Computed values

Compound & Space group & Functional & Magnetisation μ0M [T] & Fermi-level spin polarization [%] \\
\hline
Co3Al2B2 & Cmmm & DFT (r2SCAN) & 0.39 & -5 \\
Ba2PdScO6 & Fm-3m & DFT (r2SCAN) & 0.086 & -98 \\
ScHf3Cu2 & P4mm & DFT (r2SCAN) & 0.028 & -23 \\
MnCu4 & I4/m & DFT (r2SCAN) & 0.78 & -6 \\